With rVV10, we obtain for ScGeSbTe4 (R3m) a volume per atom of 31.4 Å^3/atom.
With HSE06, we obtain for Sc3NiCu2 (No. 65) a bulk modulus of 96 GPa.
With HSE06, we obtain for Sc2SiO2 (No. 139) a volume per atom of 15.7 Å^3/atom.
With GLLB-SC, we obtain for magnesium metavanadate (No. 12) (under 16 GPa pressure) a calculated E_g^dir of 4.037 eV.